Formula  System  Functional  Remark  Intrinsic switching field from the maximum slope of the energy path, forward [MV/cm]  Intrinsic E<sub>c</sub> from the steepest slope of the path (backward) [MV/cm]
Hf<sub>0.5</sub>Zr<sub>0.5</sub>O<sub>2</sub> (Pca2₁)  ε = -1% (biaxial), (011) film, Hf<sub>16</sub>Zr<sub>16</sub>O<sub>64</sub> SQS supercell, uniform P reversal along the tetragonal-mediated path  DFT (LDA)  the same calculation in r2SCAN+rVV10 missed its lab check; real films switch at far lower fields  14.3  14.3